Computed values

barium metasilicate in P2₁2₁2₁, silicon-site iron (Fe_Si), under the most favorable growth conditions for the defect by r²SCAN with HSE06 band edges => formation energy with Fermi level in mid gap 0.64 eV
AsTeCl in P3m1 by r²SCAN+rVV10 => rms displacement along one axis at 298 K (As) 0.114 Å, rms displacement along one axis at 298 K (Te) 0.105 Å, rms displacement along one axis at 298 K (Cl) 0.140 Å
RaFeAsO in P4/nmm by DFT (r2SCAN) => states at the Fermi level 0.68 per eV per atom
Hf₄Fe₂In₅ in P2/m by DFT (r2SCAN) => Curie temperature 263 K, spin wave stiffness 704 meV Å², exchange stiffness 2.3 pJ/m